DFT results

crystal & case & functional & remark & Φ_(surface+adsorbate) [eV] \\
\hline
bare Ru(0001) & reacted W(CO)6 (split into C5O5W (on Ru) and CO (on Ru)), coverage 0.99 per nm² & r2SCAN on r2SCAN+rVV10 geometries & other products may be lower & 5.57 \\